near-interface Si dangling bond with two C and one N back-bonds at nitrided SiO2 on 4H-SiC(11-20), 0.6 Å into the 4H-SiC from interface 2, total charge -1, reaction: Si-H + H in a bond of the channel → bare Si + H2 | r²SCAN (remark: one path at one site in one model; the bonds that change differ from those named; the same calculation in HSE06 missed its lab check) | forward barrier 1.53 eV | reverse barrier 0.52 eV | reaction energy (final less initial state) 1.01 eV
Si₂O≡Si• centre near the interface of SiO2 on Si0.75Ge0.25(001) pseudomorphically strained to Si, 0.7 Å into the Si0.75Ge0.25 from interface 2, total charge -1, reaction: Si-H → H in one of that atom's back bonds | r²SCAN (remark: one path at one site in one model; a carrier stays in the bands, so the reacting atoms have another charge; the same calculation in HSE06 missed its lab check) | forward barrier 1.85 eV | reverse barrier 0.05 eV | reaction energy (final less initial state) 1.80 eV
O vacancy near the Si(001)/SiO2 boundary (model no. 2), 1.4 Å into the Si from interface 1, total charge 0, reaction: Si-Si + HF → Si-F + H-Si | RPBE (remark: one path at one site in one model; may include a change elsewhere in the stack; not checked against measurements) | forward barrier 1.38 eV | reverse barrier 1.60 eV | reaction energy (final less initial state) -0.22 eV
missing O atom near the interface of amorphous SiO2 with amorphous InGaZnO4, 5.9 Å into the amorphous SiO2 from interface 2, total charge 0, reaction: Si-Si + a free H atom → Si• + H-Si, or a bridge of H | r²SCAN+rVV10 (remark: one path at one site in one model; the start is hardly a minimum; not checked against measurements) | forward barrier 0.01 eV
Si2N2O layer on Si(001), Si dangling bond (backed by three Si, a centre of the Pb family) near the interface, 0.8 Å into the Si from interface 1, total charge 0, reaction: Si-H → H in one of that atom's back bonds | r²SCAN (remark: one path at one site in one model; the same calculation in HSE06 missed its lab check) | forward barrier 1.68 eV
Si dangling bond with two Si and one O back bonds near the interface of Si(001) with a HfO2/SiO2 stack, 0.6 Å into the Si from interface 1, the upper (001) face of Si against SiO2, total charge 0, reaction: Si-H + H2O → Si-OH + H2 | HISS (remark: one path at one site in one model; the molecule starts bonded to another atom; not checked against measurements) | forward barrier 3.61 eV
normally coordinated O atom near the a-Al2O3/bixbyite In2O3(001) interface, 1.9 Å into the amorphous Al2O3 from interface 2, total charge +1, reaction: O-H → H on another O, sought towards the channel's middle | HSE06 (remark: one path at one site in one model; not checked against measurements) | forward barrier 0.33 eV | reverse barrier 0.80 eV | reaction energy (final less initial state) -0.47 eV
near-interface regular oxygen atom, a-HfO2 on a-InGaZn4O7, 4.0 Å into the amorphous InGaZn4O7 from interface 2, total charge +1, reaction: O-H → H on another O, sought towards the channel's middle | r²SCAN (remark: one path at one site in one model; not checked against measurements) | forward barrier 0.41 eV | reverse barrier 0.17 eV | reaction energy (final less initial state) 0.24 eV
As_2O≡Ga• centre near the interface of Al2O3 on Ga-terminated GaAs(001), 0.8 Å into the GaAs from interface 1, the upper cation-terminated (001) face of GaAs against Al2O3, total charge +1, reaction: Ga-H + H in a bond of the channel → bare Ga + H2 | HSE06 (remark: one path at one site in one model; the bonds that change differ from those named; the reactants have a lower arrangement; not checked against measurements) | forward barrier 0.95 eV | reaction energy (final less initial state) -0.18 eV
regular silicon-oxygen bond near the interface of amorphous HfO2 on amorphous SiO2, 1.3 Å into the amorphous SiO2 from interface 1, total charge 0, reaction: Si-O + H2O → Si-OH + H-O | r²SCAN (remark: one path at one site in one model; not checked against measurements) | forward barrier 3.55 eV | reverse barrier 0.98 eV | reaction energy (final less initial state) 2.57 eV
Ge DB (Ge_2Si back-bonded) near SiO2/relaxed Si0.25Ge0.75(001), 0.5 Å into the Si0.25Ge0.75 from interface 2, total charge 0, reaction: Ge• + H2 → Ge-H + H | r²SCAN+rVV10 (remark: one path at one site in one model; the released atom ends up bonded, not free; the reactants have a lower arrangement; the same calculation in HSE06 missed its lab check) | forward barrier 0.25 eV | reaction energy (final less initial state) -0.67 eV
near-interface regular oxygen atom, a-HfO2 on a-In3GaZn2O8, 0.7 Å into the amorphous In3GaZn2O8 from interface 2, total charge +1, reaction: O-H → H on another O, sought towards the channel's middle | HISS (remark: one path at one site in one model; not checked against measurements) | forward barrier 0.31 eV